DFT (r2SCAN) gives Er₈Os₅Ag₃ (Pm3̄m) a G of 54 GPa and a Young's modulus (Y) of 142 GPa.
r2SCAN+U gives copper(II) metavanadate (P1̄) a G of 30 GPa and a Young's modulus (Y) of 74 GPa.
DFT (r2SCAN) gives ScPd₅Ga₂ (I4/mmm) a G of 65 GPa and a Young's modulus (Y) of 171 GPa.
DFT (r2SCAN) predicts that MnP2 (Pnnm) has a G of 112 GPa and a Young's modulus (Y) of 254 GPa.
DFT (r2SCAN) gives NaTa11B4Bi2 (Pmm2) a G of 55 GPa and a Young's modulus (Y) of 143 GPa.
DFT (r2SCAN) gives La₁₅RuO₁₆Se₄S₈ (Pmm2) a G of 35 GPa and a Young's modulus (Y) of 91 GPa.
DFT (r2SCAN) gives Li₂CaLa₂Ta₂SiO₁₂ (I4₁/acd) a G of 73 GPa and a Young's modulus (Y) of 182 GPa.
DFT (r2SCAN) predicts that Y₃Pd₁₅Bi₂ (P4/mmm) has a G of 52 GPa and a Young's modulus (Y) of 139 GPa.
DFT (r2SCAN) gives CsAl₃Ge₃O₁₁ (P2₁) a G of 29 GPa and a Young's modulus (Y) of 73 GPa.
DFT (r2SCAN) gives MoAlSi (C2) a G of 129 GPa and a Young's modulus (Y) of 315 GPa.
DFT (r2SCAN) predicts that CoTi₂S₄ (P3̄m1) has a G of 44 GPa and a Young's modulus (Y) of 110 GPa.
r2SCAN+rVV10 gives defect chalcopyrite zinc aluminum selenide a G of 28 GPa and a Young's modulus (Y) of 71 GPa.
DFT (r2SCAN) predicts that Sc₄Hf₄C₆Bi (P2/m) has a G of 69 GPa and a Young's modulus (Y) of 174 GPa.
DFT (r2SCAN) gives Cu4Al3 (R-3) a G of 52 GPa and a Young's modulus (Y) of 139 GPa.
DFT (r2SCAN) gives Nb₃Ga (P4/mmm) a G of 47 GPa and a Young's modulus (Y) of 130 GPa.
r2SCAN+rVV10 predicts that BaHfN₂ (P6₃/mmc) has a G of 102 GPa and a Young's modulus (Y) of 252 GPa.
DFT (r2SCAN) gives Cs2Zn3S4 (Ibam) a G of 19 GPa and a Young's modulus (Y) of 47 GPa.
DFT (r2SCAN) gives NiIn₃ (Cm) a G of 37 GPa and a Young's modulus (Y) of 96 GPa.
DFT (r2SCAN) gives Al₃Ti₈N₇ (R3̄m) a G of 165 GPa and a Young's modulus (Y) of 395 GPa.
r2SCAN+rVV10 predicts that RbAsSeS₅ (Pmn2₁) has a G of 3 GPa and a Young's modulus (Y) of 9 GPa.
DFT (r2SCAN) predicts that Th₂Ni₂Bi (P4/mbm) has a G of 32 GPa and a Young's modulus (Y) of 87 GPa.
r2SCAN+rVV10 predicts that Co₂InSe₂ (I4/mmm) has a G of 24 GPa and a Young's modulus (Y) of 61 GPa.
DFT (r2SCAN) predicts that CuAu3Be4 (R3) has a G of 42 GPa and a Young's modulus (Y) of 117 GPa.
DFT (r2SCAN) predicts that KSr₂ThRhZn₃ (P3m1) has a G of 6 GPa and a Young's modulus (Y) of 15 GPa.